Computed values

Crystal	Symmetry	Functional	Remark	Result
tetragonal CuGeBi2	I-42d, #122	OFR2	doubtful: it includes the strain energy of another functional's geometry	formation energy from the elements 0.27 eV/atom
tetragonal HfMnRhFe	P-42m, #111	SCAN+rVV10	-	net spin moment 1.13 μ_B/atom
orthorhombic carbon ditelluride	Pnma, #62	rVV10	without LO-TO splitting	ω_max(Γ) 1051 cm⁻¹
Hf2SiGe3	C2	PET-OMAD-S (machine-learned potential)	-	lowest zone-centre optic mode frequency (negative when imaginary) 94.92 cm⁻¹
monoclinic MgMnMo2O8	P2, #3	r²SCAN	-	calculated band gap E_g 0.88 eV
tetragonal Pb2CdNSb	P4/mmm, #123	SCAN	-	mean atomic volume 23.8 Å³/atom
monoclinic ordered PbS0.25Se0.75	C2/m, #12	r²SCAN	-	formation energy from the elements -0.68 eV/atom
rhombohedral MgMnRu2	R-3m, #166	r²SCAN	-	density of states N(E) averaged over approximately E_F ± 0.4 eV 0.943 states/eV per atom; largest single-site spin moment (m_max) 3.006 μ_B
trigonal TaNbInC	P-3m1, #164	HSE	-	formation energy from the elements -0.55 eV/atom
cubic TaTiW2	Fm-3m, #225	GGA-PBEsol	-	elastic stiffness constant C44 72.34 GPa; VRH Poisson's ratio 0.361; polycrystalline longitudinal sound velocity 4.621 km/s; transverse acoustic velocity v_T in polycrystalline form 2.155 km/s; Debye temperature from elastic constants 286.6 K
RhAgIr6	P4/mmm	GGA-PBEsol	-	bulk modulus 329 GPa
monoclinic Mo17O47	P2/m, #10	MS-B86bl	doubtful: it includes the strain energy of another functional's geometry	formation energy from the elements -1.78 eV/atom